Simulation summary

## the transition state of the gas-phase protolysis TiCpCl3 + N2H4 → Ti(NH2NH)Cl3 + CpH, singlet path
ωB97X-D3(BJ) results
length of the breaking Ti–C bond: 2.61 Å
Mayer bond order of the scissile titanium–carbon bond: 0.49
length of the breaking H–N bond: 1.38 Å
Mayer bond order of the scissile hydrogen–nitrogen bond: 0.33
distance between the Ti and N atoms of the bond being made: 1.99 Å
MBO(Ti···N) for the bond being formed: 1.26

## transition state of the gas-phase ligand exchange Ti(CH3)2Cp2 + AlH3 → TiH(CH3)2Cp + AlH2Cp, singlet pathway, elementary step 2 of 2
ωB97X-D3(BJ) results
titanium–carbon distance for the bond that the reaction cleaves: 2.58 Å
Mayer bond order (MBO) of the Ti–C bond cleaved during the reaction: 0.57
aluminum–hydrogen distance for the bond that the reaction cleaves: 1.63 Å
Mayer bond order (MBO) of the Al–H bond cleaved during the reaction: 0.52
Ti-H bond distance (bond that forms during the reaction): 1.85 Å
Ti-H Mayer bond order (bond formed by the reaction): 0.42

## gaseous Ti(CH2tBu)Cl3⁺, doublet, cation of: trichloro(neopentyl)titanium
ωB97X-D3(BJ) results
remark: the ion is at best metastable
r(Ti-C) (center to ligand): 2.261 Å
r(Ti-Cl) (center to ligand): 2.125 Å
smallest angle between Ti–C and Ti–Cl bonds at the same Ti atom: 100 deg
largest C–Ti–Cl bond angle: 111 deg
smallest Cl–Ti–Cl bond angle: 111 deg
max. bond angle Cl-Ti-Cl: 114 deg

## reactant complex of the gas-phase insertion Ti(CH3)2Cp2 + SiCl2 → Ti(SiCl2CH3)(CH3)Cp2, singlet state
ωB97X-D3(BJ) results
titanium–carbon distance for the bond that the reaction cleaves: 2.35 Å
Mayer bond order (MBO) of the Ti–C bond cleaved during the reaction: 0.61
Ti-Si bond distance (bond that forms during the reaction): 4.28 Å
Ti-Si Mayer bond order (bond formed by the reaction): 0.10
Si-C bond distance (bond that forms during the reaction): 2.02 Å
Si-C Mayer bond order (bond formed by the reaction): 0.79